rearranged form of hydroxylated tetragonal SrTiO3(001), SrO-ended, with OH that bridge two Sr and lattice OH, after replacing 6.6 OH per nm² by F, removal of one surface atom as SrF2(g), 1.21 nm² cell | HSE06//r2SCAN+rVV10 (remark: not checked against measurements; an upper bound) | energy cost of removal at the easiest site found, with any ligands abstracted from the surface 3.59 eV